SnS (tin monosulfide) (space group P4/nmm, #129), (001)-oriented surface, thickness t = 11.5 Å
functional: HISS+SOC
calculated band gap: 1.6 eV
experimental value: bulk SnS (orthorhombic, Pnma): band gap 1.1 eV (approximate)

FeRbCsH4 (space group I-4m2, #119)
functional: HSE12s
calculated band gap: 0.0 eV